{"formula": "Sc2InSe", "sg": "P63/mmc", "case": "Fe substituting for In, 1 in 8", "xc": "DFT-PBEsol", "average DOS within approximately ±0.4 eV of the Fermi level [states/eV per atom]": 0.582, "spin polarisation near the Fermi level [%]": -1.30, "total spin magnetic moment of the cell [Bohr magnetons]": 0.313, "maximum spin magnetic moment on a single atom [Bohr magnetons]": 0.872}
{"formula": "cubic intermetallic WMo2Al", "sg": "Fm-3m, no. 225", "case": "neutral antisite Mo on the Al sublattice (Mo_Al), cell size N_atoms = 32", "xc": "DFT (LDA)", "average DOS within approximately ±0.4 eV of the Fermi level [states/eV per atom]": 0.864}
{"formula": "orthorhombic Cs2SeS2", "sg": "Cmc2_1, no. 36", "case": "neutral vacancy on the Cs sublattice (V_Cs) (site 1 of 2), cell size N_atoms = 40", "xc": "mBEEF", "total spin magnetic moment of the cell [Bohr magnetons]": 1.003, "maximum spin magnetic moment on a single atom [Bohr magnetons]": 0.111}
{"formula": "tetragonal SrRhCoSi2 (strontium rhodium cobalt silicide)", "sg": "I-4m2, no. 119", "xc": "DFT-PBEsol", "lowest optical-branch frequency at the BZ center (negative for an imaginary mode) [cm⁻¹]": 150.1}
{"formula": "tetragonal intermetallic Pd2Ni", "sg": "I4/mmm, no. 139", "case": "(0 0 1) surface plane, 21.8 Å slab", "xc": "DFT-PBEsol", "average DOS within approximately ±0.2 eV of the Fermi level [states/eV per atom]": 1.491, "spin polarisation near the Fermi level [%]": -69.02, "maximum spin magnetic moment on a single atom [Bohr magnetons]": 0.912}
{"formula": "orthorhombic Ga6P2As3Sb", "sg": "Pmm2, no. 25", "case": "neutral vacancy on the Ga sublattice (V_Ga) (site 3 of 4), relative to the pure elements, supercell of 24 atoms", "xc": "DFT-r2SCAN", "remark": "doubtful", "defect formation energy [eV]": 3.81}
{"formula": "tetragonal intermetallic Ti5Pd", "sg": "P4/mmm, no. 123", "case": "(1 1 0) surface plane, 6.1 Å slab", "xc": "HSE12s", "theoretical band gap [eV]": 0.00}
{"formula": "hexagonal KCuTe (potassium copper telluride)", "sg": "P-6m2, no. 187", "case": "(11-20) surface plane, 11.0 Å slab", "xc": "SevenNet-l3i5 (machine-learned potential)", "γ_surf [J/m2]": 0.33}
{"formula": "tetragonal intermetallic CaCu4Zn4", "sg": "I4/m, no. 87", "case": "(1 0 1) surface plane, 11.4 Å slab", "xc": "DFT-r2SCAN", "mean nearest-neighbour distance [angstrom]": 2.469, "film thickness t from the outermost nuclear positions [angstrom]": 10.21, "minimum interatomic distance [angstrom]": 2.341}
{"formula": "hexagonal intermetallic Sr2LaAg6", "sg": "P6/mmm, no. 191", "case": "(10-10) surface plane, 14.2 Å slab", "xc": "DFT-HSE06", "average DOS within approximately ±0.2 eV of the Fermi level [states/eV per atom]": 0.440}
{"formula": "Ta4CoSi", "sg": "P4/mcc", "case": "(101) surface, 5.8 Å film", "xc": "DFT-r2SCAN", "mean nearest-neighbour distance [angstrom]": 2.513, "film thickness t from the outermost nuclear positions [angstrom]": 4.247, "minimum interatomic distance [angstrom]": 2.381}
{"formula": "tetragonal intermetallic Sc5Pd4Zn", "sg": "P4/mmm, no. 123", "case": "(1 1 0) surface plane, 9.2 Å slab", "xc": "optPBE-vdW", "work function [eV]": 3.77}
{"formula": "Ni3Sn7", "sg": "Im-3m", "case": "neutral Sn-on-Ni antisite, 40-atom cell", "xc": "rev-vdW-DF2", "remark": "doubtful", "average DOS within approximately ±0.4 eV of the Fermi level [states/eV per atom]": 0.473}
{"formula": "monoclinic Tl2ZrS3 (thallium zirconium sulfide)", "sg": "P2_1/m, no. 11", "xc": "GW (G0W0 from r²SCAN)", "theoretical widest gap in the density of states around EF [eV]": 1.535, "theoretical HOMO-LUMO gap [eV]": 1.535}
{"formula": "trigonal Ga2Al2P3As", "sg": "P3m1, no. 156", "case": "(11-20) surface plane, 3.9 Å slab", "xc": "DFT-HSE06", "valence band maximum below the vacuum level [eV]": 6.30}
{"formula": "monoclinic GeSi2", "sg": "Pm, no. 6", "case": "neutral vacancy on the Si sublattice (V_Si) (site 1 of 8), in the silicon-rich limit, using a cell of 24 atoms", "xc": "DFT-r2SCAN", "remark": "doubtful", "defect formation energy [eV]": 3.45}
{"formula": "Pd4Se5S3", "sg": "R3", "xc": "DFT-r2SCAN", "theoretical band gap [eV]": 0.00}
{"formula": "intermetallic CoPt4", "case": "(10-11)-oriented film, parent-cubic {733} orientation, with a thickness of about 7 Å", "xc": "vdW-DF-cx", "average DOS within approximately ±0.2 eV of the Fermi level [states/eV per atom]": 1.533, "spin polarisation near the Fermi level [%]": -16.93, "maximum spin magnetic moment on a single atom [Bohr magnetons]": 1.954}
{"formula": "TiTaAlC", "sg": "P-6m2", "case": "S substituting for C, 1 in 8", "xc": "HISS", "average DOS within approximately ±0.4 eV of the Fermi level [states/eV per atom]": 0.282}
{"formula": "orthorhombic Sb4SeTe5", "sg": "Imm2, no. 44", "xc": "r²SCAN+rVV10", "average DOS within approximately ±0.4 eV of the Fermi level [states/eV per atom]": 0.578}
{"formula": "TiFe3Al2", "sg": "P4/mmm", "xc": "DFT-r2SCAN", "average DOS within approximately ±0.4 eV of the Fermi level [states/eV per atom]": 0.712, "spin polarisation near the Fermi level [%]": -41.22, "maximum spin magnetic moment on a single atom [Bohr magnetons]": 1.979}
{"formula": "cubic Sr2ZrAlO6 (strontium zirconium aluminum oxide)", "sg": "Fm-3m, no. 225", "case": "substitutional Mo impurity at the Zr site (Mo_Zr), 1 out of 4", "xc": "r²SCAN+SOC", "average DOS within approximately ±0.4 eV of the Fermi level [states/eV per atom]": 0.318}
{"formula": "rhombohedral SiSbTe3", "sg": "R-3, no. 148", "xc": "optPBE-vdW", "C13 [GPa]": 9.40, "C33 [GPa]": 19.48, "C44 [GPa]": 7.31, "ν_VRH": 0.264}
{"formula": "cubic intermetallic Bi2Pd", "sg": "Fm-3m, no. 225", "case": "neutral vacancy on the Bi sublattice (V_Bi), in the palladium-rich limit, using a cell of 24 atoms", "xc": "DFT-HSE06", "remark": "doubtful: it includes the strain energy of another functional's geometry", "defect formation energy [eV]": 0.81}
{"formula": "tetragonal intermetallic AuCu8", "sg": "I4/mmm, no. 139", "case": "(1 0 0) surface plane, 11.6 Å slab", "xc": "DFT-PBEsol", "average DOS within approximately ±0.2 eV of the Fermi level [states/eV per atom]": 0.287}
{"formula": "tetragonal Nb5As4 (niobium arsenide)", "sg": "I4/m, no. 87", "case": "substitutional vanadium impurity at the Nb site (12-fold site), 1 out of 15", "xc": "DFT-PBEsol", "substitution energy [eV]": 0.27}
{"formula": "monoclinic FeAs4 (iron arsenide)", "sg": "C2/m, no. 12", "case": "(0 1 0) surface plane, 11.2 Å slab", "xc": "HSE12s", "total magnetic moment per atom [μB per atom]": 0.27}
{"formula": "monoclinic Pb4SnSSe4", "sg": "C2/m, no. 12", "case": "(1 1 0) surface plane, 8.1 Å slab", "xc": "MS-PBEl", "valence band maximum below the vacuum level [eV]": 4.62}
{"formula": "rhombohedral Hf2Ta2C3 (hafnium tantalum carbide)", "sg": "R3m, no. 160", "case": "(11-20) surface plane, 6.4 Å slab", "xc": "BEEF-vdW", "work function [eV]": 3.71}
{"formula": "Mg2TaN3", "sg": "C2/c", "case": "(110) surface, 9.9 Å film", "xc": "DFT-HSE06", "mean nearest-neighbour distance [angstrom]": 1.984, "film thickness t from the outermost nuclear positions [angstrom]": 8.849, "minimum interatomic distance [angstrom]": 1.861}
{"formula": "monoclinic GaAl4N5 (gallium aluminum nitride)", "sg": "Cm, no. 8", "case": "neutral vacancy on the N sublattice (V_N) (site 5 of 5), relative to the pure elements, supercell of 50 atoms", "xc": "DFT-r2SCAN", "defect formation energy [eV]": 6.49}
{"formula": "ScMoB2", "sg": "Amm2", "case": "(010) surface, 9.7 Å film", "xc": "rev-vdW-DF2", "average DOS within approximately ±0.2 eV of the Fermi level [states/eV per atom]": 0.674}